Calculated properties

## GeIn₂Te₄, In_Ge⁰ defect in a sheet, 28-atom cell, μi = μi(pure element)
LDA results
remark: doubtful: it includes the strain energy of another functional's geometry
formation energy E_f: -0.7 eV